wurtzite AlN (P63mc), Ga on Al's site next to S on N's site, charge 0, spin 1/2, about Cs symmetry
functional: DD-PBE0 on HSE06 geometries
total net spin on aluminum atoms: 0.28 electrons
total net spin on gallium atoms: 0.29 electrons
total net spin on nitrogen atoms: 0.43 electrons
total net spin on sulfur atoms: 0.00 electrons

sapphire (Al₂O₃), Moᵢ, Q = +2, S = 1, ~S₆
functional: PBEsol on HSE06 geometries
total net spin on aluminum atoms: 0.06 electrons
total net spin on molybdenum atoms: 1.46 electrons
total net spin on oxygen atoms: 0.49 electrons